Calculations on PtS₄Sn [C2/m] (biaxial ε∥ = +3%, (001) plane) with PBE+D3(BJ) yield a mh* (harmonic average over directions) of 0.749 m₀, an energy relative to the unstrained structure of 11.75 meV per atom and an average in-plane stress (tensile positive) of 2.955 GPa.
With GGA-PBEsol, we obtain for MgO₈W₂Zn [P2] (uniaxial [001] strain of +2.4%, laterally clamped) (remark: doubtful) a mh* (harmonic average over directions) of 2.259 m₀.
Calculations on GeIn₂O₇Si [Cm] (biaxial ε∥ = -1.5%, (001) plane) with r2SCAN meta-GGA (remark: doubtful) yield a mh* (harmonic average over directions) of 2.040 m₀.
Calculations on TaNbO5 [Pmm2] with rSCAN yield a mh* (harmonic average over directions) of 1.996 m₀.